Calculations on isobutene adsorbed on bare Cu(111) (molecular adsorption, coverage 1.14 nm⁻²) with r2SCAN+rVV10 yield a shortest C(adsorbate)-Cu(surface) bond length of 2.35 Å and a largest Δr(C–C) upon adsorption of 0.026 Å.